Simulation summary

[transition-state theory on rev-vdW-DF2//r2SCAN+rVV10] bare TiN(100) slab, tricarbonyl(2,3-dimethylbutadiene)ruthenium adsorbed on a full inhibitor layer of trimethoxy(propyl)silane (bound by Si(nPr)(OMe)3 → SiC5H13O2* + CH3O*; 1.7 per nm²), less one molecule per cell,, A = 1.78 nm², P = 10 Pa (remark: not checked against measurements; with estimated vibrations): common logarithm of the fraction of sites occupied by the intact molecule at equilibrium at 250 °C, disregarding reactions = -4.9
[transition-state theory on r2SCAN+rVV10] amorphous SiO2 with 4.1×10¹⁴ OH/cm², Mo(CO)6 adsorbed on a full inhibitor layer of butyltrihydroxysilane (bound by Si(nBu)(OH)3 + H* → SiC4H11O2* + H2O; 2.8 per nm²), A = 1.45 nm², P = 10 Pa (remark: not checked against measurements; one patch of a glass that a learned potential made; the slab has a lower form; with estimated vibrations): common logarithm of the fraction of sites occupied by the intact molecule at equilibrium at 250 °C, disregarding reactions = -6.9
[transition-state theory on r2SCAN+rVV10] clean Cu(111), RuO4 adsorbed on a full inhibitor layer of butylamine (bound by BuNH2 → C4H10N* + ½ H2; 6.1 per nm²), A = 1.48 nm², P = 10 Pa (remark: not checked against measurements; it binds more strongly between the inhibitors; the adsorbed precursor is ionized, so this holds only at about one per cell; with estimated vibrations): common logarithm of the fraction of sites occupied by the intact molecule at equilibrium at 250 °C, disregarding reactions = -4.0
[transition-state theory on r2SCAN+rVV10] clean W(110), tetrakis(dimethylamido)zirconium adsorbed on a full inhibitor layer of (dimethylamino)trimethylsilane (bound by SiMe3(NMe2) → SiC5H14N* + ½ H2; 2.0 per nm²), less one molecule per cell,, A = 1.48 nm², P = 10 Pa (remark: not checked against measurements; with estimated vibrations): common logarithm of the fraction of sites occupied by the intact molecule at equilibrium at 250 °C, disregarding reactions = 0.0
[transition-state theory on optB88-vdW//r2SCAN+rVV10] amorphous HfO2 with 6.7×10¹⁴ OH/cm², MoCl5 adsorbed on a full inhibitor layer of aniline (bound by aniline + OH* → C6H6N* + H2O; 4.2 per nm²), A = 1.19 nm², P = 10 Pa (remark: not checked against measurements; one patch of a glass that a learned potential made; the adsorbed precursor is ionized, so this holds only at about one per cell; with estimated vibrations): common logarithm of the fraction of sites occupied by the intact molecule at equilibrium at 400 °C, disregarding reactions = -6.1
[transition-state theory on optB88-vdW//r2SCAN+rVV10] amorphous TiO2 with 4.1×10¹⁴ OH/cm², tetrakis(dimethylamido)hafnium adsorbed on a full inhibitor layer of (dimethylamino)trimethylsilane (bound by SiMe3(NMe2) + H* → SiC3H9* + C2H7N; 3.4 per nm²), A = 1.46 nm², P = 10 Pa (remark: not checked against measurements; one patch of a glass that a learned potential made; with estimated vibrations): common logarithm of the fraction of sites occupied by the intact molecule at equilibrium at 250 °C, disregarding reactions = -7.6
[transition-state theory on HSE06-D3(BJ)//r2SCAN+rVV10] native oxide of molybdenum, modeled as amorphous MoO3 with 4.1 OH per nm², HfCl4 adsorbed on a full inhibitor layer of (dimethylamino)trimethylsilane (bound by SiMe3(NMe2) + H* → SiC3H9* + C2H7N; 2.7 per nm²), less one molecule per cell,, A = 1.46 nm², P = 10 Pa (remark: not checked against measurements; one patch of a glass that a learned potential made; with estimated vibrations): common logarithm of the fraction of sites occupied by the intact molecule at equilibrium at 250 °C, disregarding reactions = -2.9
[transition-state theory on optB88-vdW//r2SCAN+rVV10] amorphous Si3N4 with 4.3 NH2 and 4.3 NH per 100 Å² of surface, (cyclopentadienyl)tris(dimethylamido)hafnium adsorbed on a full inhibitor layer of butanoic acid (bound by nPrCOOH + NH2* → C4H7O2* + NH3; 4.3 per nm²), A = 1.16 nm², P = 10 Pa (remark: not checked against measurements; one patch of a glass that a learned potential made; the slab has a lower form; with estimated vibrations): common logarithm of the fraction of sites occupied by the intact molecule at equilibrium at 250 °C, disregarding reactions = -4.9
[transition-state theory on r2SCAN+rVV10] clean Pt(111), HfCl4 adsorbed on a full inhibitor layer of butanethiol (bound by BuSH → C4H9S* + ½ H2; 5.4 per nm²), A = 1.67 nm², P = 10 Pa (remark: not checked against measurements; with estimated vibrations): common logarithm of the fraction of sites occupied by the intact molecule at equilibrium at 250 °C, disregarding reactions = -9.7
[transition-state theory on rev-vdW-DF2//r2SCAN+rVV10] amorphous Al2O3 with 7.2×10¹⁴ OH/cm², MoO2Cl2 adsorbed on a full inhibitor layer of methanesulfonic acid (bound by MeSO3H + OH* → CH3SO3* + H2O; 3.6 per nm²), less one molecule per cell,, A = 1.11 nm², P = 10 Pa (remark: not checked against measurements; one patch of a glass that a learned potential made; the slab has a lower form; with estimated vibrations): common logarithm of the fraction of sites occupied by the intact molecule at equilibrium at 400 °C, disregarding reactions = -5.7
[transition-state theory on r2SCAN+rVV10] clean Ru(0001), tetrakis(dimethylamido)hafnium adsorbed on a full inhibitor layer of acetic acid (bound by AcOH → C2H3O2* + ½ H2; 7.6 per nm²), A = 1.57 nm², P = 10 Pa (remark: not checked against measurements; with estimated vibrations): common logarithm of the fraction of sites occupied by the intact molecule at equilibrium at 250 °C, disregarding reactions = -10.5
[transition-state theory on rev-vdW-DF2//r2SCAN+rVV10] Cu native-oxide surrogate, Cu2O(100) with 5.6 bridging OH per square nanometer, TiCl4 adsorbed, A = 1.43 nm², P = 10 Pa (remark: not checked against measurements; includes a rearrangement of the surface): common logarithm of the fraction of sites occupied by the intact molecule at equilibrium at 250 °C, disregarding reactions = -4.2
[transition-state theory on optB88-vdW//r2SCAN+rVV10] bare C54 TiSi2(001) surface, tricarbonyl(trimethylenemethane)ruthenium adsorbed on a full inhibitor layer of acetylacetone (enol) (bound by Hacac → C5H7O2* + H*; 2.6 per nm²), less one molecule per cell,, A = 1.57 nm², P = 10 Pa (remark: not checked against measurements; the slab has a lower form; with estimated vibrations): common logarithm of the fraction of sites occupied by the intact molecule at equilibrium at 250 °C, disregarding reactions = -0.3
[transition-state theory on r2SCAN+rVV10] non-crystalline RuO2 skin on Ru(0001) carrying 3.8 OH groups per nm² (native oxide of ruthenium, modelled), WF6 adsorbed, A = 1.57 nm², P = 10 Pa (remark: not checked against measurements; includes a rearrangement of the surface; one patch of a glass that a learned potential made): common logarithm of the fraction of sites occupied by the intact molecule at equilibrium at 250 °C, disregarding reactions = -1.5
[transition-state theory on HSE06-D3(BJ)//r2SCAN+rVV10] Si(100)-(2×1), with one H on each dimer atom, dicarbonyl(cyclopentadienyl)(ethyl)ruthenium adsorbed, 1.18 nm² cell, gas at 10 Pa (remark: not checked against measurements): common logarithm of the fraction of sites occupied by the intact molecule at equilibrium at 250 °C, disregarding reactions = -8.3
[transition-state theory on rev-vdW-DF2//r2SCAN+rVV10] amorphous Ta2O5 with 4.7×10¹⁴ OH/cm², tricarbonyl(trimethylenemethane)ruthenium adsorbed on a full inhibitor layer of (dimethylamino)trimethylsilane (bound by SiMe3(NMe2) + H* → SiC3H9* + C2H7N; 3.9 per nm²), less one molecule per cell,, A = 1.27 nm², P = 10 Pa (remark: not checked against measurements; one patch of a glass that a learned potential made; the slab has a lower form; with estimated vibrations): common logarithm of the fraction of sites occupied by the intact molecule at equilibrium at 250 °C, disregarding reactions = -10.0
[transition-state theory on rev-vdW-DF2//r2SCAN+rVV10] clean Mo(110), MoCl5 adsorbed on a full inhibitor layer of butylphosphonic acid (bound by BuPO3H2 → PC4H10O3* + ½ H2; 5.9 per nm²), less one molecule per cell,, A = 1.54 nm², P = 10 Pa (remark: not checked against measurements; each molecule is taken to wait as the bound ion; the adsorbed precursor is ionized, so this holds only at about one per cell; the reference layer relaxed to a lower form; with estimated vibrations): common logarithm of the fraction of sites occupied by the intact molecule at equilibrium at 400 °C, disregarding reactions = -0.3